Crystal & System & Theory & e²qQ/h for ⁶⁹Ga [MHz] & Voronoi spin population of the atom [electrons] \\
\hline
β-gallium sesquioxide & Ga-site Mo (MoGa), charge +1, spin 1, on the Ga site with 6 O at a mean 2.00 Å, about C1 symmetry, nucleus: Ga with 6 O at 1.92 to 2.08 Å, 3.09 Å from the atom with the most spin & PBEsol on HSE06 geometries & 12.2 & 0.015 \\
α-gallium mononitride & defect pair of a N interstitial and N-site P (N$_\text{i}$–P$_\text{N}$), charge 0, spin 1/2, about Cs symmetry, nucleus: Ga with 4 N at 1.93 to 1.96 Å, 5.07 Å from the atom with the most spin, mean of 2 alike & r2SCAN on HSE06 geometries & -5.51 & 0.005 \\